Calculated properties

Formula	Symmetry	Functional	Result	measured
CsNa2Si17	Fd-3m	r²SCAN	lightness in the CIE L*a*b* color space 61; a* coordinate in CIELAB color space -3; CIELAB b* -11; metric chroma C*$_{ab}$ 11	-
Sr2Pd3Ga2	C2/m	r²SCAN	nearest-neighbour bond length d(Pd–Ga) 2.50 Å; nearest-neighbour bond length d(Sr–Ga) 3.17 Å	-
Tl3Bi2ScTe6	C2/m	r2SCAN shifted to the HSE06 gap with spin–orbit coupling	refractive index extrapolated to infinite wavelength 4.61; optical permittivity ε$_{opt}$ 21.2; index of refraction n for 589 nm light 4.39; static electronic birefringence 0.055; birefringence Δn at 589 nm 0.494; optical absorption edge at 1 μm⁻¹ (direct transitions only) 0.66 eV	-
Eu$_{6}$PoO$_{12}$	R$\bar{3}$	r²SCAN	nearest-neighbour bond length d(Po–O) 2.06 Å; nearest-neighbour bond length d(Eu–O) 2.24 Å	-
SnCu$_{2}$S$_{3}$	Cmc2$_{1}$	r²SCAN	rigidity modulus 29.5 GPa; Young's modulus 78.1 GPa; Poisson coefficient 0.32; ρ 4.73 g/cm3; B 73.6 GPa; universal anisotropy index (5G_V/G$_{R}$ + K$_{V}$/K$_{R}$ − 6) 0.33	SnCu2S3 (cubic, F-43m): density = 4.69 g/cm³ (X-ray density from lattice parameters)
CuAuAl4	P4/mmm	r²SCAN	absorption cross section per particle volume (C$_{abs}$/V) for a small sphere immersed in water, 400 to 700 nm 16 μm²/μm³; absorption cross section per particle volume (C$_{abs}$/V) for a small sphere immersed in water, 700 to 1350 nm 4.8 μm²/μm³	-
AuK$_{3}$S$_{2}$	R$\bar{3}$c	r2SCAN+rVV10	energy above the convex hull 0.0 meV per atom; atomization energy per atom 3.23 eV atom⁻¹; ρ 3.40 g/cm3; formation energy E$_{f}$ calculated with spin–orbit coupling (SOC) -1.108 eV atom⁻¹	-
matlockite-type BaClF	-	r²SCAN	m$_{h}$ (∥ ab) 3.6 m0; hole effective mass along the c axis 2.4 m0	-